Computed values

Task: estimate the GGA-PBEsol result for the (11-20) surface of Mg2CdZnO4 [R-3m] (7.7 Å film).
Answer: surface energy 1.72 J/m2

Q: What does MACE-MPA-0 (machine-learned potential) give for a (11-20) slab of Ga3PAsSb [P3m1, No. 156] (4.0 Å thick film)?
A: The surface energy is 0.44 J/m2.

Q: What does GGA-PBEsol give for a (11-20) slab of rhombohedral BiAlO3 (5.4 Å thick film)?
A: The surface energy is 0.77 J/m2.

Q: What does GGA-PBE give for the (010) surface of TiMo2 [Fmmm] (11.4 Å film)?
A: The surface energy is 2.40 J/m2.

Task: estimate the GGA-PBEsol result for a (010) slab of In2GaAs3 [Imm2, No. 44] (12.6 Å thick film).
Answer: surface energy 0.57 J/m2

Q: What does PET-MAD-S 1.6 (machine-learned potential) give for a (110) slab of NbWC2 [P4/mmm, No. 123] (8.8 Å thick film)?
A: The surface energy is 0.94 J/m2.

Task: estimate the DFT-LDA result for a (100) slab of antiferrodistortive SrTiO3 (11.0 Å thick film) (remark: doubtful: it includes the strain energy of another functional's geometry).
Answer: surface energy 1.27 J/m2

Q: What does MACE-MPA-0 (machine-learned potential) give for a (11-20) slab of BaSb2O6 [P-31m, No. 162] (5.4 Å thick film)?
A: The surface energy is 0.85 J/m2.